DFT results

formula; space group; case; experimental value; functional; remark; result
CuAs2O6; P-1, No. 2; -; -; DFT-r2SCAN; -; largest spin moment on one atom 0.638 μB
GaMn6Ge; P4/mmm, No. 123; under biaxial strain of +2% in the (100) plane; -; TM; -; "density of states within about 0.2 eV of the Fermi level 0.779 states/eV per atom; spin polarisation near the Fermi level -8.19 %; largest spin moment on one atom 3.338 μB"
lithium tetraselenophosphate; Pmn2_1, No. 31; -; -; DFT-PBEsol; -; "lowest optical phonon at the zone centre (negative if imaginary) 34.86 cm⁻¹; mean electronic relative permittivity 5.221; long-wavelength refractive index (mean over directions) 2.285"
SnSSe; P6_3mc, No. 186; under biaxial strain of +3% in the (0001) plane; -; r2SCAN+D3(BJ); -; lowest optical phonon at the zone centre (negative if imaginary) 25.38 cm⁻¹
C4H6N6O3; C2/c, No. 15; under 1 GPa; -; HSE06+D3; -; calculated smallest direct gap 3.462 eV
TiPb2O4; I4/mmm, No. 139; -; -; TASK; doubtful; hole mass (harmonic mean over directions) 0.475 m_e
A15 RhCr3; -; +1% equibiaxial strain in (001), other strain components zero; -; r2SCAN+SOC; -; "density of states within about 0.2 eV of the Fermi level 1.530 states/eV per atom; energy relative to the unstrained cell 4.805 meV/atom; mean in-plane stress, positive in tension 6.181 GPa"
TlAu6La2; P-3m1, No. 164; -; -; vdW-DF3-opt2; -; density of states within about 0.2 eV of the Fermi level 0.452 states/eV per atom
CsCl-type LaSb; Pm-3m; -; LaSb (NaCl type, Fm-3m): band gap = 0 eV (a metal, no gap); DFT-HSE06; -; calculated band gap 0.0 eV
ZnPbSe2; P4/mmm, No. 123; -; -; SOGGA; -; calculated band gap 0.0 eV
SrGe3Te4; Pm, No. 6; -; -; GW (G₀W₀@r2SCAN); -; calculated band gap 0.9 eV
Cd2PdPt3Y2; P3m1, No. 156; -; -; DFT-PBEsol; -; lowest optical phonon at the zone centre (negative if imaginary) 52.28 cm⁻¹
Co5RhMo2; Amm2, No. 38; -; -; DFT-r2SCAN; -; energy of formation 0.1 eV/atom
GaPd5Zr; P4/mmm, No. 123; uniaxially strained by -1% along [001]; -; r2SCAN+SOC; -; volume 16 Å³/atom
Sr4NbSb3O14; Cm; +1% biaxial strain in the (001) plane; -; SevenNet-l3i5 (machine-learned potential); -; volume 15 Å³/atom
Ir3Ru2NiBa3As6; F222, No. 22; under biaxial strain of +2.4% in the (100) plane; -; DFT-r2SCAN; -; volume 22 Å³/atom
C10H24P2O4; C2/m, No. 12; uniaxially strained by +2% along [001]; -; r2SCAN+D3(BJ); -; volume 9 Å³/atom
PtNiAl3; P3m1, No. 156; -; -; rSCAN; -; energy of formation -0.9 eV/atom
TaIr2In; P4/mmm; on the lattice of TaCo2In; -; DFT-PBEsol; -; "mean distance to the nearest neighbour 2.645 Å; mean distance from the Ir site to its 9 nearest neighbours 2.686 Å"
AgHfSi2; P4/nmm, No. 129; lattice fixed to that of HfCuSi2; -; DFT-HSE06; doubtful: the k-mesh, or the interpolation on it, may be too coarse; density of states within about 0.2 eV of the Fermi level 0.351 states/eV per atom
Cr6Fe7; R-3m, No. 166; -; -; PBEsol+DMFT; -; "largest lasting moment of a d shell in the paramagnet 0.625 μB; largest instantaneous moment of a d shell 2.234 μB; mass enhancement of the quasiparticles 1.591"
SnIn4Ni3; P4mm, No. 99; uniaxial ε_[110] = +2.25%, ε_⊥ = 0; -; DFT-r2SCAN; doubtful; density of states within about 0.2 eV of the Fermi level 0.473 states/eV per atom
V4ZnC2As; P-6m2; -1.5% uniaxial strain along [11-20]; -; DFT-r2SCAN; -; "lattice constant a 3.005 Å; lattice constant c 12.12 Å; density 6.504 g/cm³; mean distance to the nearest neighbour 2.166 Å; shortest distance from Zn to its first shell of neighbours 2.735 Å; longest distance from Zn to its first shell of neighbours 3.005 Å"
NiPdFe; C2/m, No. 12; -; -; MACE-MPA-0 (machine-learned potential); -; volume 13 Å³/atom